Simulation summary

Crystal; Space group; System; Theory; Remark; Result
trigonal Pt2S2Te4Zr; P3m1, #156; I_S defect (site 2 of 2), substitution level 1/8; r²SCAN+rVV10; -; density of states within about 0.4 eV of the Fermi level 0.368 states/eV per atom
1T-NbSe2; -; -; rVV10; -; density of states within about 0.4 eV of the Fermi level 0.572 states/eV per atom
tetragonal Al3Co4Sc; P4/mmm, #123; -; PBEsol; -; density of states within about 0.4 eV of the Fermi level 0.453 states/eV per atom
trigonal Al3In2PdY3; P31m, #157; -; AM05; -; density of states within about 0.4 eV of the Fermi level 0.349 states/eV per atom
CuAgIn2Sb2S8; Imm2; -; PBEsol; -; "density of states within about 0.4 eV of the Fermi level 0.300 states/eV per atom; energy of mixing from AgInSbS4 and CuInSbS4 in the Imma structure 4.718 meV/atom"
monoclinic Ge5Sn; P2_1/m, #11; -; HSE06; -; density of states within about 0.4 eV of the Fermi level 0.032 states/eV per atom
Ta2MoVS8; Pmm2; Cl substituting for S (next to 2 Ta and 1 V), 12.5% Cl; r²SCAN+D3(BJ); -; "density of states within about 0.4 eV of the Fermi level 0.370 states/eV per atom; spin polarisation near the Fermi level -9.00 %; net spin moment of the cell 0.927 μB; largest spin moment on one atom 0.876 μB"
AlB2-type B2Yb; -; Ga_B defect, substitution level 1/36; HSE06; doubtful; density of states within about 0.4 eV of the Fermi level 0.461 states/eV per atom
rhombohedral As3Ga3InSb; R3m, #160; Cd_Ga defect (site 1 of 3), substitution level 1/12; LDA; -; density of states within about 0.4 eV of the Fermi level 0.096 states/eV per atom
monoclinic CuSr; C2/m, #12; -; PBEsol; -; density of states within about 0.4 eV of the Fermi level 0.606 states/eV per atom
cubic MoRhZr2; Fm-3m, #225; Mo_Zr^0 defect, calculated in a cell of 32 atoms; LDA; doubtful; density of states within about 0.4 eV of the Fermi level 0.734 states/eV per atom
monoclinic ordered Sn0.1Ge0.9; Cm, #8; B_Ge defect (site 4 of 5), substitution level 1/27; r²SCAN; -; density of states within about 0.4 eV of the Fermi level 0.120 states/eV per atom